Calculated properties

Within PET-OMat-S (machine-learned potential), hafnium titanium niobium nitride (HfTi3Nb2N6) (P4/mmm) is found to have an incompressibility of 267 GPa.

Zn4MgS4Se (R3m) was studied in MACE-MPA-0 (machine-learned potential), where its incompressibility equals 64 GPa.

cadmium oxide (CdO) (Fm-3m) was studied in GGA-PBE, where its incompressibility equals 127 GPa. In experiments on it, the bulk modulus is 148 GPa (halite, static compression).

calcium sodium oxide (CaNaO2) (P4/mmm) was studied in GGA-PBEsol, where its incompressibility equals 82 GPa.

Within GGA-PBEsol, zirconium cobalt arsenide (ZrCoAs) (F-43m) is found to have an incompressibility of 168 GPa.

Within rigid-ion Morse (force field), cubic SrSnO3 (Pm-3m) is found to have an incompressibility of 155 GPa.

Within SevenNet-0 (machine-learned potential), AuCu3-type In3Sc is found to have an incompressibility of 61 GPa.

Within GGA-PBEsol, InAl3O6 (R3) is found to have an incompressibility of 214 GPa.

Within PET-OMat-S (machine-learned potential), HfSi5C4Ge2 (Pmm2) is found to have an incompressibility of 131 GPa.

intermetallic MnCo3 (R-3m) was studied in PET-OMat-S (machine-learned potential), where its incompressibility equals 155 GPa.

Cs4RbI3Br2 (P4/mmm) was studied in PET-MAD-S 1.6+D3(BJ) (machine-learned potential), where its incompressibility equals 14 GPa.

Zr3TaSi3Ge (Pm) was studied in PET-MAD-S 1.6 (machine-learned potential), where its incompressibility equals 143 GPa.

Within EAM (force field), intermetallic FeCo2Pd4 (R-3m) is found to have an incompressibility of 188 GPa.

SnNF (F-43m) was studied in PET-MAD-S 1.6 (machine-learned potential), where its incompressibility equals 166 GPa.

In2PAs (R-3m) was studied in GFN1-xTB (tight binding), where its incompressibility equals 96 GPa.

Within GGA-PBEsol, tungsten selenide (WSe3) (P6/mmm) is found to have an incompressibility of 62 GPa.